Simulation summary

Ti silicate Si-O scission by F⁻(aq) (cluster model SiF3-OTi(OH)3), 3 further explicit waters, etchant at 1 mol/L, associative path by ωB97M-V/SMD//B3LYP-D4 (remark: this method missed its lab check; includes the metal's uptake of water; the metal may hold too few waters; forms with a further bridge, which can be much lower, were left out) -> Gibbs free energy of the reactant complex relative to the separated reactants at 25 °C 3.1 kJ mol⁻¹, Gibbs free energy of the first transition state (Si-F bond formation) relative to the separated reactants at 25 °C 12.0 kJ mol⁻¹, G_rel of the 1st intermediate (adduct, T = 25 °C, referenced to separated reactants) -22.6 kJ mol⁻¹, G(TS2) − ΣG(isolated reactants) for the Si–O bond-forming step at 25 °C -0.6 kJ mol⁻¹, relative free energy at 25 °C of the adduct formed as the second intermediate, with the sum of the isolated reactants set to zero -18.6 kJ mol⁻¹, G_rel of the 3rd TS (H transfer, T = 25 °C, zero at separated reactants) -12.3 kJ mol⁻¹
the aqueous cleavage of the Ge-Ge bond of GeH2(GeH3)-GeH3 (a cluster model of germanium) by water, 4 further explicit waters, in pure water, direct path with no adduct by r2SCAN-D4/SMD//B3LYP-D4 (remark: this method missed its lab check) -> Gibbs free energy of the reactant complex relative to the separated reactants at 25 °C 21.1 kJ mol⁻¹, Gibbs energy of TS1 with respect to the separated reactants at 25 °C, step with Ge-O bond formation, Ge-Ge bond scission and 2 H transfers 160.5 kJ mol⁻¹, G(intermediate) − G(separated reactants) at 25 °C (bond broken, new group on the center) 154.6 kJ mol⁻¹, relative free energy of the product complex (PC) at 25 °C, with the sum of the isolated reactants set to zero 43.7 kJ mol⁻¹
water-induced splitting of the Si–N linkage of Si(NH2)3-NH2 (a molecular model of silicon nitride) in aqueous media, 1 further explicit water, in pure water, associative path by LC-ωPBE-D3(BJ)/SMD//B3LYP-D4 (remark: this method missed its lab check) -> Gibbs free energy of the reactant complex relative to the separated reactants at 25 °C 12.3 kJ mol⁻¹, ΔG_TS1 vs. isolated reactants (Si–O bond making plus 2 H transfers, T = 25 °C) 87.2 kJ mol⁻¹, relative Gibbs energy of the intermediate adduct (25 °C, separated reactants taken as zero) 1.7 kJ mol⁻¹, relative free energy of the product complex (PC) at 25 °C, with the sum of the isolated reactants set to zero -38.5 kJ mol⁻¹
HF attack on a SiF3-OSiH3 cluster representing SiO2 with Si–O bond rupture in aqueous medium, 6 further explicit waters, etchant at 1 mol/L, associative path by r2SCAN-D4/SMD//B3LYP-D4 (remark: this method missed its lab check) -> Gibbs free energy of the reactant complex relative to the separated reactants at 25 °C 26.3 kJ mol⁻¹, G_rel of the 1st intermediate (adduct, T = 25 °C, referenced to separated reactants) -15.4 kJ mol⁻¹, G(TS2) − ΣG(isolated reactants) for the Si–O bond-forming step at 25 °C 9.8 kJ mol⁻¹, relative free energy at 25 °C of the adduct formed as the second intermediate, with the sum of the isolated reactants set to zero -6.9 kJ mol⁻¹, Gibbs free energy change for forming the third intermediate (adduct) from the isolated reactants at 25 °C -11.8 kJ mol⁻¹, free energy of the fourth transition state (Si–O bond breaking with hydrogen transfer) with respect to the isolated reactants at 25 °C 9.1 kJ mol⁻¹
attack of H3PO4(aq) that breaks the Si–N bond of SiF3-NHSiH3 (a cluster representing silicon nitride), 6 further explicit waters, etchant at 1 mol/L, associative path by LC-ωPBE-D3(BJ)/SMD//B3LYP-D4 (remark: this method missed its lab check) -> Gibbs free energy of the reactant complex relative to the separated reactants at 25 °C 31.8 kJ mol⁻¹, Gibbs free energy of the first transition state (Si-O bond formation) relative to the separated reactants at 25 °C 36.1 kJ mol⁻¹, G_rel of the 1st intermediate (adduct, T = 25 °C, referenced to separated reactants) 11.9 kJ mol⁻¹, ΔG(separated reactants → TS2) at 25 °C (H transfer) 18.3 kJ mol⁻¹, relative free energy at 25 °C of the adduct formed as the second intermediate, with the sum of the isolated reactants set to zero -1.6 kJ mol⁻¹, Gibbs free energy of TS3 (Si-O bond formation) relative to the separated reactants at 25 °C 14.5 kJ mol⁻¹
Y(OH)F(H2O)–OY(OH)2(H2O) + H3O⁺(aq) (Y–O acid hydrolysis, Y2O3 cluster model), 3 further explicit waters, etchant at 1 mol/L, hydrolysis by PBE0-D3(BJ)/SMD//B3LYP-D4 (remark: this method missed its lab check; includes the metal's uptake of water; the metal may hold too few waters; forms with a further bridge, which can be much lower, were left out) -> Gibbs free energy of the reactant complex relative to the separated reactants at 25 °C -114.9 kJ mol⁻¹, ΔG‡ (Y–O cleavage, 25 °C, vs. separated reactants) -74.6 kJ mol⁻¹, relative free energy of the product complex (PC) at 25 °C, with the sum of the isolated reactants set to zero -91.4 kJ mol⁻¹
H2SO4 attack on an Al(OH)2(H2O)-NHAl(OH)2(H2O) cluster representing AlN with Al–N bond rupture in aqueous medium, 3 further explicit waters, etchant at 1 mol/L, its parts already together, a path on which the metal first binds the new group by r2SCAN-D4/SMD//B3LYP-D4 (remark: this method missed its lab check; includes the metal's uptake of water; the metal may hold too few waters; forms with a further bridge, which can be much lower, were left out) -> Gibbs free energy of the reactant complex relative to the separated reactants at 25 °C -78.7 kJ mol⁻¹, Gibbs free energy of the first transition state (Al-O bond formation) relative to the separated reactants at 25 °C -34.6 kJ mol⁻¹, Gibbs free energy ΔG at 25 °C of the second transition state, in which the Al–N bond breaks and H is transferred, referenced to infinitely separated reactants -30.7 kJ mol⁻¹, relative free energy of the product complex (PC) at 25 °C, with the sum of the isolated reactants set to zero -131.0 kJ mol⁻¹
oxidative reaction between the HO2⁻ ion and the Si–H bond of SiH(SiH3)2–H (a molecular model of silicon) in aqueous medium, 2 further explicit waters, etchant at 1 mol/L, multistep oxidation by ωB97M-V/C-PCM//B3LYP-D4 (remark: this method missed its lab check) -> Gibbs free energy of the reactant complex relative to the separated reactants at 25 °C 26.3 kJ mol⁻¹, Gibbs free energy of the first transition state (Si-O bond formation) relative to the separated reactants at 25 °C 26.4 kJ mol⁻¹, relative Gibbs energy of the intermediate adduct (25 °C, separated reactants taken as zero) 18.1 kJ mol⁻¹, relative free energy of the product complex (PC) at 25 °C, with the sum of the isolated reactants set to zero -413.7 kJ mol⁻¹